First-principles data

- Ni (111) covered by hexagonal Si3N4 (0001): r2SCAN+rVV10 (remark: an idealized interface; this method failed its lab check) ion-relaxed inverse interfacial capacitance C_i⁻¹ -1.1 m²/F, static EOT adder with relaxed ions -0.4 angstrom
- WN (0001) covered by tetragonal ZrO2 (101): r2SCAN+rVV10 (remark: it rests on a soft mode; an idealized interface; this method failed its lab check) ion-relaxed inverse interfacial capacitance C_i⁻¹ -0.2 m²/F, static EOT adder with relaxed ions -0.1 angstrom
- Pbca HfO2(011) on Fm-3m Ag(111): r2SCAN+rVV10 (remark: an idealized interface; this method failed its lab check) ion-relaxed inverse interfacial capacitance C_i⁻¹ 0.7 m²/F, static EOT adder with relaxed ions 0.2 angstrom
- P41212 TeO2(101) on Fm-3m Ag(111): r2SCAN+rVV10 (remark: an idealized interface; this method failed its lab check) ion-relaxed inverse interfacial capacitance C_i⁻¹ -1.0 m²/F, static EOT adder with relaxed ions -0.3 angstrom
- Pd (111) covered by trigonal SiO2 (10-10): r2SCAN+rVV10 (remark: an idealized interface; this method failed its lab check) ion-relaxed inverse interfacial capacitance C_i⁻¹ -2.4 m²/F, static EOT adder with relaxed ions -0.8 angstrom
- TiAl (101) covered by SiO2 (101) (P41212): r2SCAN+rVV10 (remark: an idealized interface; this method failed its lab check) ion-relaxed inverse interfacial capacitance C_i⁻¹ -2.3 m²/F, static EOT adder with relaxed ions -0.8 angstrom
- Fm-3m ZrO2(110), distorted by relaxation, on Im-3m Ta(110): r2SCAN+rVV10 (remark: it rests on a soft mode; an idealized interface; this method failed its lab check) ion-relaxed inverse interfacial capacitance C_i⁻¹ 0.9 m²/F, static EOT adder with relaxed ions 0.3 angstrom
- NiSi (001) covered by AlF3 (01-12): r2SCAN+rVV10 (remark: an idealized interface; this method failed its lab check) ion-relaxed inverse interfacial capacitance C_i⁻¹ -2.9 m²/F, static EOT adder with relaxed ions -1.0 angstrom
- Nb (100) covered by YOF (0001): r2SCAN+rVV10 (remark: an idealized interface; this method failed its lab check) ion-relaxed inverse interfacial capacitance C_i⁻¹ -0.4 m²/F, static EOT adder with relaxed ions -0.1 angstrom
- Fm-3m HfO2(110), distorted by relaxation, on P63/mmc Ti(0001): r2SCAN+rVV10 (remark: it rests on a soft mode; an idealized interface; this method failed its lab check) ion-relaxed inverse interfacial capacitance C_i⁻¹ -0.3 m²/F, static EOT adder with relaxed ions -0.1 angstrom
- Pt (100) covered by cubic BN (110): r2SCAN+rVV10 (remark: an idealized interface; this method failed its lab check) ion-relaxed inverse interfacial capacitance C_i⁻¹ -1.4 m²/F, static EOT adder with relaxed ions -0.5 angstrom